Simulation summary

[r2SCAN+SOC] TiCuAgF₈ [P3m1, no. 156]: magnetic moment = 0.1 μB/atom
[PET-OMAD-S (machine-learned potential)] Ir₂Rh₃Pt₂ [C2/m, no. 12]: formation energy = 0.0 eV/atom
[r2SCAN+rVV10] Mg₃V₂O₈ [Cmce, no. 64], substitutional Cr impurity at the Mg site (site 1 of 2), site fraction 1/6: net spin moment of the cell = 4 μB
[r2SCAN+SOC] ordered Sn₀.₅Ge₀.₂₅Si₀.₂₅ [Ama2, no. 40]: density of states within about 0.4 eV of the Fermi level = 0.101 states/eV per atom